Computed values

Calculations on the V$_{Hf}$-H$_{i}$ complex in m-HfO$_2$ (net spin 0 μB at charge +1 and 1 μB at charge 0, in a metastable form at charge 0) with HISS (remark: this method missed its lab check) yield a transition level above valence band (+1/0) of 2.17 eV and a transition level below conduction band (+1/0) of 4.41 eV.

With HSE06, we obtain for N$_{Se}$ in cubic Zn$_4$SeS$_3$ [P-43m] (an ordered alloy) (remark: not converged with the cell's size; a lower state may be missing; a charge may not be stable; the host's gap may be too narrow; not checked against measurements) a transition level above valence band (+1/0) of 0.05 eV and a transition level below conduction band (+1/0) of 2.99 eV.

With HSE06, we obtain for the O$_{C}$-Sc$_{Si}$ complex in 4H-SiC (in its lowest form at each charge) (remark: not checked against measurements) a transition level above valence band (+1/0) of 2.49 eV, a pressure coefficient of the transition level's height above the valence band (+1/0) of 22 meV/GPa and a pressure coefficient of the transition level's depth below the conduction band (+1/0) of -20 meV/GPa.

Calculations on Ru$_{i}$ in rhombohedral Bi$_3$SbTe$_6$ [R-3m] (an ordered alloy) with HSE06 (remark: a lower state may be missing; spin-orbit coupling matters here, and is left out; less sure for a partly filled d or f shell; a charge may not be stable; this method missed its lab check) yield a transition level above valence band (+2/+1) of 0.43 eV, a transition level below conduction band (+2/+1) of 0.29 eV, a transition level above valence band (+1/0) of 0.45 eV and a transition level below conduction band (+1/0) of 0.26 eV.

Calculations on Cu$_{Ga}$ in zinc-blende GaAs (net spin 1 μB at charge -1 and 0 μB at charge -2) with HSE06 yield a transition level above valence band (-1/-2) of 0.52 eV and a transition level below conduction band (-1/-2) of 0.83 eV. In experiments on GaAs (F-43m), the defect level above the valence band is 0.44 eV (for Cu, substitutional, double acceptor, second acceptor level (Cu2-)).

Calculations on an excess La atom in non-crystalline MgAl$_2$O$_4$ (mean over cells' lowest sites) with PBEsol on r2SCAN geometries (remark: not checked against measurements; a learned potential made the glass; charge or spin leaves the guest in some cells; a charge between them is left out, as it didn't stay on the guest) yield a transition level above valence band (+3/+1) of 2.86 eV.

Calculations on Sr$_{B}$ in monoclinic Al$_7$BN$_8$ [Cm] (an ordered alloy) with r2SCAN with HSE06 band edges + a polaron self-interaction correction (remark: the host's gap may be too narrow; this method missed its lab check) yield a transition level above valence band (0/-1) of 1.08 eV and a transition level below conduction band (0/-1) of 4.00 eV.

Calculations on an extra Y atom in hydrogenated amorphous silicon carbonitride (SiCN:H) with 21% H (mean over cells' lowest sites) with PBEsol on r2SCAN geometries (remark: not checked against measurements; the glass is a bond-switching model; the guest binds to a flaw of the glass in some cells) yield a transition level above valence band (+3/+1) of 0.49 eV and a transition level above valence band (+1/0) of 2.01 eV.

With r2SCAN, we obtain for N on O's site next to Zn on Ga's site in InGaZnO4 [P2/m] (with its cations ordered, on the O site with 2 Ga + 2 Zn neighbours at a mean 2.03 Å, net spin 1 μB at charge -1 and 0 μB at charge -2) (remark: the pair isn't bound at some charges; this method missed its lab check) a transition level above valence band (-1/-2) of 1.78 eV and a transition level below conduction band (-1/-2) of 0.01 eV.

Calculations on interstitial Ta in stibnite Sb2S3 [Pnma] with G₀W₀@r2SCAN + r2SCAN+rVV10 relaxation energies (remark: a lower state may be missing; spin-orbit coupling matters here, and is left out; less sure for a partly filled d or f shell; not converged with the cell's size; not checked against measurements) yield a transition level above valence band (+3/+1) of 1.12 eV and a transition level above valence band (+1/-1) of 1.35 eV.

With r2SCAN with HSE06 band edges, we obtain for Ir$_{Pb}$ in rhombohedral TiZrPb$_2$O$_6$ [R3m] (on the 3a site with 9 O neighbours at a mean 2.77 Å) (remark: a lower state may be missing; spin-orbit coupling matters here, and is left out; less sure for a partly filled d or f shell; the host's gap is unsure) a transition level above valence band (+4/+2) of 0.83 eV, a transition level below conduction band (+4/+2) of 3.05 eV, a transition level above valence band (0/-1) of 1.80 eV and a transition level below conduction band (0/-1) of 2.07 eV.

With r2SCAN, we obtain for an excess Rh atom in non-crystalline Y$_2$Si$_2$O$_7$ (mean over cells' lowest sites) (remark: not checked against measurements; a learned potential made the glass) a transition level above valence band (+3/+2) of 0.89 eV, a transition level above valence band (+2/+1) of 1.89 eV and a transition level above valence band (+1/-1) of 2.85 eV.

With r2SCAN, we obtain for N on O's site next to N on O's site in Si2N2O [Cmc21] (in its lowest form at each charge) (remark: one charge would lose its carrier to a band; not checked against measurements) a transition level above valence band (+2/+1) of -0.40 eV, a pressure coefficient of the transition level's height above the valence band (+2/+1) of 2 meV/GPa and a pressure coefficient of the transition level's depth below the conduction band (+2/+1) of 64 meV/GPa.

With DD-RSH-CAM + a hydrogenic model with r2SCAN's band mass, we obtain for Gd$_{Mg}$ in cubic Zn$_3$MgSe$_4$ [P-43m] (an ordered alloy) (remark: this method missed its lab check; 4f levels left out) a transition level above valence band (+1/0) of 3.34 eV and a transition level below conduction band (+1/0) of 0.03 eV.

With DD-r2SCAN, we obtain for V$_{Ge}$ in argutite (GeO$_2$) (net spin 2 μB at charge 0 and 1 μB at charge -1) (remark: the same atoms are lower as another defect) a transition level above valence band (0/-1) of 2.30 eV and a transition level below conduction band (0/-1) of 2.70 eV.

With HSE06, we obtain for As$_{Ga}$ in zinc-blende GaP (in its lowest form at each charge) (remark: the same atoms are lower as another defect; not checked against measurements) a transition level above valence band (+2/+1) of 0.78 eV, a pressure coefficient of the transition level's height above the valence band (+2/+1) of 12 meV/GPa and a pressure coefficient of the transition level's depth below the conduction band (+2/+1) of -32 meV/GPa.